First-principles data

Within PBE+D3(BJ), Ag4SSe [Amm2] is found to have a calculated maximum gap around the Fermi energy of 0.707 eV and a calculated electronic gap between occupied and empty levels of 0.707 eV.
A neutral Ti-on-Hf antisite in Hf2TiS6 [C2/m] (27-atom cell) was studied in LDA, where its calculated maximum gap around the Fermi energy equals 0.340 eV and its calculated electronic gap between occupied and empty levels equals 0.340 eV.
Within HSE06, a neutral Al-on-In antisite in Y2AlInN4 [R3m] (32-atom cell) is found to have a calculated maximum gap around the Fermi energy of 1.965 eV and a calculated electronic gap between occupied and empty levels of 1.965 eV.
Within LDA, monoclinic InGa₂P₃ [P2₁, no. 4] is found to have a calculated maximum gap around the Fermi energy of 1.008 eV and a calculated electronic gap between occupied and empty levels of 1.008 eV.
An Al-on-Mg substitution (Al_Mg) (next to 6 Se) in trigonal Mg₃SSe₂ [P3̄m1, no. 164] (16.7% Al) was studied in PBE0 (remark: doubtful: the moment doesn't fit the electron count, so bands are partly filled on this k-mesh), where its calculated maximum gap around the Fermi energy equals 1.041 eV, its calculated electronic gap between occupied and empty levels equals 0.000 eV, its net spin magnetic moment per cell equals 0.500 Bohr magnetons and its maximum local spin moment equals 0.144 Bohr magnetons.
Experiment gives undoped MgF2 (P42/mnm) a band gap of 12.2 eV. A neutral interstitial H atom (Hᵢ) in sellaite (MgF₂) (24-atom cell) was studied in r²SCAN (remark: doubtful), where its calculated maximum gap around the Fermi energy equals 3.373 eV.
Within LDA, trigonal ScCu₂GaO₄ [P3̄m1, no. 164] is found to have a calculated maximum gap around the Fermi energy of 0.880 eV and a calculated electronic gap between occupied and empty levels of 0.880 eV.
Within AM05, monoclinic ThCN [C2/m, no. 12] is found to have a calculated maximum gap around the Fermi energy of 1.244 eV and a calculated electronic gap between occupied and empty levels of 1.244 eV.